Simulation summary

DFT-r2SCAN gives decohesion between adjacent (111) planes in indium antimonide (InSb) [F-43m, cubic] (complementary In- and Sb-terminated surfaces, initial interplanar distance 2.84 Å at the cleavage plane) (remark: may depend on the slab's thickness; on a k-mesh that may miss the band edges) a theoretical band gap (rigidly separated, far apart) of 0.00 eV. RPBE on r²SCAN geometries predicts that the In_Ta defect in Ta5N6 [P6_3/mcm, hexagonal] (lowest-energy inequivalent site) (remark: not checked against measurements) has a solution energy (against bulk In and bulk Ta) of 3.45 eV. r²SCAN on HSE06 geometries gives a nearest-neighbor Vac_In–Se_P pair in ZB indium phosphide (charge -1, spin 1/2, about Cs symmetry, nucleus: Se with 3 In at 2.64 to 2.66 Å, part of the defect, 4.17 Å from the atom with the most spin) (remark: the isotropic part lacks core polarization; in a test radical the isotropic part was over 25% off the all-electron value) an isotropic ⁷⁷Se hyperfine coupling a of 2.08 MHz and an axial ⁷⁷Se hyperfine coupling b (A∥ = a + 2b) of 1.69 MHz. HSE06 ΔSCF on r²SCAN+rVV10 geometries predicts that an F atom (bonded to Hf) of intact adsorbed HfF4 on hydroxylated (001) face of anatase-phase TiO2 bearing 4.7 terminal OH groups per square nanometer (coverage = 0.78/nm2) (remark: not checked against measurements; the real surface's full reconstruction is left out) has a core-level F 1s binding-energy shift (relative to F bonded to Hf in gaseous HfF4) of -2.91 eV. rev-vdW-DF2 predicts that the reaction H2* → 2 H* on Ru/Si-terminated CsCl-type RuSi(110) precovered with 14.4 H per nm² (in-plane cell area 0.97 nm²) (remark: not checked against measurements) has a reaction energy (each species adsorbed separately) of -0.04 eV. r²SCAN+rVV10 predicts that the etch step (*Ge)(*Si)SiCl2 + HCl(g) → (*Ge)SiCl3 + *SiH (HCl breaking the Si-Si back bond; once the site has reacted with 1 HCl) on dimerized Si0.5Ge0.5(100)-(2×1) with all dimer atoms singly capped by chlorine (simulation cell of 1.22 nm²) (remark: includes the strain of a crowded layer; one random arrangement of the alloy; other bonds change too) has a change in the cell's outward dipole (with the products adsorbed, from the surface before the step) of 0.05 e Å. r²SCAN with semicore states gives an O atom (bonded to 2 Ga and 2 Zn at 1.86 to 2.14 Å) in a-GaZnO (Ga:Zn = 1:1) (non-defective cell, melt-quench realization 4) (remark: such values missed their lab check; a learned potential made the glass) a quadrupole coupling C_Q of ¹⁷O of -2.25 MHz. HSE06 ΔSCF on r²SCAN+rVV10 geometries predicts that a surface Zr atom (bonded to 8 O; 1.9 Å below the adsorbate-free surface's top heavy atom) beside intact adsorbed SiMe3(OEt) on (-111)-oriented monoclinic ZrO2 after surface hydroxylation (4.5 × 10¹⁴ OH/cm² in bridging sites) (coverage = 0.75/nm2) (remark: its lab check passed, but had no case like this; its calibration, in a metal, may not carry over; a bond of the surface opens; less sure for a transition metal in a compound) has a core-level Zr 3d5/2 binding energy (from the vacuum level of the adsorbate-free surface, calibrated to one measured line) of 186.28 eV. DFT-r2SCAN gives an H-decorated N dangling bond with two Si neighbours near the interface of Si3N4 on the polar surfaces of Al0.25Ga0.75N (2.8 Å inside a-Si3N4, from interface 1, the metal face (0001) of Al0.25Ga0.75N against Si3N4) (remark: one site in one model; a lower structure may be missing; not checked against measurements) a binding energy (positive if bound) relative to a free H atom (charge 0 before and after) of 4.71 eV, a binding energy (positive if bound) relative to a free H atom (Fermi level at mid-gap of Al0.25Ga0.75N) of 4.27 eV and a binding energy (positive if bound) relative to a free H atom (Fermi level at the CBM of Al0.25Ga0.75N) of 2.82 eV. HSE06 + one-dimensional multiphonon theory gives a nearest-neighbor Vac_C–Vac_C pair in cubic diamond (carbon) (spin magnetic moments of 0 and 1 μB in charge states +2 and +1, respectively) (remark: such values missed their lab check badly, and real capture can be far faster) a direct multiphonon capture cross-section at 300 K (hole capture at charge +1) of 2e-20 cm², a direct multiphonon capture cross-section at 150 K (hole capture at charge +1) of 2.3e-21 cm², a direct multiphonon capture cross-section at 450 K (hole capture at charge +1) of 5.8e-20 cm², a direct multiphonon capture coefficient at 300 K (hole capture at charge +1) of 3e-13 cm³/s and an activation energy of the capture cross-section near 300 K (hole capture at charge +1) of 0.07 eV. DFT-HSE06 predicts that Si on Ge's site next to interstitial F in diamond-cubic Ge [Fd-3m] (in its lowest form at each charge) has a transition level above the valence band top at a hydrostatic volume change of -1.5% (+1/-1) of 0.147 eV, a transition level above the valence band top at a hydrostatic volume change of +1.5% (+1/-1) of 0.222 eV, a transition level above the valence band top at -2% biaxial strain in the (001) plane in the most favourable orientation (+1/-1) of 0.023 eV, a transition level above the valence band top at +2% biaxial strain in the (001) plane in the most favourable orientation (+1/-1) of 0.074 eV, a transition level above the valence band top at -1% strain under uniaxial stress along [110] in the most favourable orientation (+1/-1) of 0.117 eV and a transition level above the valence band top at +1% strain under uniaxial stress along [110] in the most favourable orientation (+1/-1) of 0.173 eV. B3LYP-D4/C-PCM gives the aqueous cleavage of the Si-Si bond of Si(OSiH3)2(SiH3)-SiH3 (a cluster model of silicon under its native oxide) by F⁻ (3 additional explicit H₂O, etchant at 1 mol L⁻¹, associative reaction path) (remark: this method missed its lab check; B3LYP-D4 and ωB97M-V disagree, so the saddle may be misplaced) a Gibbs energy rise at 25 °C (between the two points that set ωB97M-V's barrier) of 91.3 kJ/mol. DFT-HSE06 gives a nearest-neighbor Mg_Ga–Mg_Ga pair in monoclinic gallium oxide (charge 0, spin 1, on the Ga site with 4 O at a mean 1.84 Å and the Ga site with 6 O at a mean 2.00 Å, about C1 symmetry, nucleus: Mg with 4 O at 1.87 to 1.99 Å, part of the defect, 1.97 Å from the atom with the most spin) (remark: the isotropic part lacks core polarization) an isotropic ²⁵Mg hyperfine coupling a of 2.99 MHz and an axial ²⁵Mg hyperfine coupling b (A∥ = a + 2b) of 0.12 MHz. r²SCAN on HSE06 geometries gives Si on Hf's site next to Zr on Hf's site in HfO2 [Pca21] (charge +1, spin 1/2, about C1 symmetry, nucleus: Zr with 7 O at 2.00 to 2.71 Å, part of the defect, 2.71 Å from the atom with the most spin) (remark: the electron may be partly the host's own; the isotropic part lacks core polarization; in a test radical the isotropic part was over 25% off the all-electron value) an axial ⁹¹Zr hyperfine coupling b (A∥ = a + 2b) of -0.40 MHz. r²SCAN+rVV10 with HSE06 band edges gives the C_i defect in rhombohedral bismuth selenide [R-3m, rhombohedral] (dopant-favourable growth limit, μ_C − μ_C(elemental) = 0 eV) (remark: a lower state may be missing; not checked against measurements) a formation energy with Fermi level at valence band top (charge -2) of 5.78 eV and a formation energy with Fermi level in mid gap of 4.19 eV. HSE06 on r²SCAN geometries gives a Zn atom (bonded to 5 O; 3.94 Å from the defect) at an O vacancy holding two H (charge 0; as two H on metals; the missing O was bonded to 1 In and 3 Zn; nearest metals Zn at 1.9 Å, Zn at 2.0 Å, In at 2.1 Å, Zn at 2.7 Å and Zn at 2.9 Å) in amorphous In-Zn oxide (In:Zn = 1:2) (remark: such values missed their lab check; a learned potential made the glass; the sign means little, as η is near 1) a quadrupole coupling C_Q of ⁶⁷Zn of 8.0 MHz. RPBE//r²SCAN+rVV10 predicts that the reaction HF(g) → HF(surface, split or whole) on β-Si3N4(10-10) (4.5 NH2/nm², 4.5 NH/nm²) after uptake of 4.5 HF/nm² (surface area of 1.32 nm² per cell) (remark: not checked against measurements) has a mean reaction energy (from zero up to this coverage) of -1.23 eV and a mean reaction energy (from 3.0 per nm² up to this coverage) of -1.20 eV. DFT-HSE06 predicts that the Os_Ti defect in tetragonal strontium titanate [I4/mcm, tetragonal] (charge +2, spin 1, about C1 symmetry, nucleus: Os with 6 O at 1.87 to 1.96 Å, part of the defect and with the most spin) (remark: transition-metal guests' couplings missed their lab check; much of the isotropic part may be the PAW potential's error; the PAW potential made test molecules' isotropic parts too large; some of the distortion may be the host's own; the orbital term is left out, and may be large; the isotropic part lacks core polarization; in a test radical the isotropic part was over 25% off the all-electron value) has a principal ¹⁸⁹Os hyperfine value (smallest in size) of -247 MHz, a principal ¹⁸⁹Os hyperfine value (middle in size) of -361 MHz and a principal ¹⁸⁹Os hyperfine value (largest in size) of -361 MHz. transition-state theory on rev-vdW-DF2 gives an isolated Pb adatom on the bare RuAl(110) surface (remark: the same calculation in r2SCAN+rVV10 missed its lab check on barriers; the prefactor is assumed, and may be tenfold off) a rate per path of hopping in the easiest direction (25 °C) of 7600 s⁻¹, a rate per path of hopping in the easiest direction (100 °C) of 410000 s⁻¹, a rate per path of hopping in the easiest direction (250 °C) of 3.9e+07 s⁻¹ and a rate per path of hopping in the easiest direction (400 °C) of 4.8e+08 s⁻¹. DFT-r2SCAN gives P4̅m2 InAlP2 with S at 1.4×10²¹ cm⁻³ on 6.25% of P sites (ordered alloy, neutral dopants in a periodic supercell, undoped r2SCAN lattice parameters) (remark: the same calculation in HSE06 missed its lab check) a change from spin-orbit coupling in the optical effective mass (undoped host with as many electrons in rigid bands) of 1 %. r²SCAN on HSE06 geometries gives a nearest-neighbor In_Ga–Fe_Ga pair in wurtzite gallium nitride (charge +1, spin 2, about Cs symmetry, nucleus: Fe with 4 N at 1.89 to 1.94 Å, part of the defect and with the most spin) (remark: transition-metal guests' couplings missed their lab check; the orbital term is left out, and may be large) an isotropic ⁵⁷Fe hyperfine coupling a of -10.5 MHz and an axial ⁵⁷Fe hyperfine coupling b (A∥ = a + 2b) of 1.17 MHz. r²SCAN on HSE06 geometries predicts that a nearest-neighbor Vac_Y–N_O pair in cubic yttrium oxide [Ia-3, cubic] (charge 0, spin 1, on the Y site with 6 O at a mean 2.28 Å, about C1 symmetry, nucleus: Y with 6 O at 2.18 to 2.63 Å, 3.42 Å from the atom with the most spin, mean of 2 alike) (remark: the isotropic part lacks core polarization) has an isotropic ⁸⁹Y hyperfine coupling a of -3.84 MHz and an axial ⁸⁹Y hyperfine coupling b (A∥ = a + 2b) of -0.59 MHz. DFT-HSE06 predicts that Si on C's site near the interface of nitrided SiO2 on the polar faces of 4H-SiC (6.4 Å into the 4H-SiC from interface 1, the Si face, (0001), of 4H-SiC against nitrided SiO2, at a site bonded to 4 Si) (remark: one site in one model; one charge is only metastable; this method missed its lab check) has a vertical level above valence band of 4H-SiC (charge +2 to +1) of 0.28 eV, a relaxation energy after the vertical transition (charge +2 to +1) of 0.37 eV, a vertical level above valence band of 4H-SiC (charge +1 to +2) of -0.35 eV, a relaxation energy after the vertical transition (charge +1 to +2) of 0.26 eV and a mass-weighted displacement ΔQ between the charge states (+2/+1) of 1.5 amu^½ Å. DFT-r2SCAN predicts that a Ga atom (bonded to 4 O; 2.63 Å from the defect) at interstitial H (charge -1; as a hydroxyl; nearest metals Ga at 2.4 Å, Ga at 2.5 Å, Ga at 2.6 Å, Ga at 3.1 Å and Ga at 3.2 Å) in amorphous Ga-Zn oxide (Ga:Zn = 5:1) (remark: not checked against measurements; a learned potential made the glass; metals trap two of the electrons; includes a lasting rearrangement of the glass; without the cell's charged background, about 0.2 eV higher per unit of positive charge; with the core hole its sign may differ) has an initial-state Ga 1s binding-energy shift (relative to its element's mean in the defect-free film) of 0.18 eV and an initial-state Ga 1s binding-energy shift (relative to the same atom without the defect) of 0.14 eV.